First-principles data

MnTiTe4 (P-3m1) / r2SCAN+rVV10 / net magnetic moment μ 0.5 μ_B/atom
Rb3AmP2S8 (P21) / r2SCAN+rVV10 / net magnetic moment μ 0.4 μ_B/atom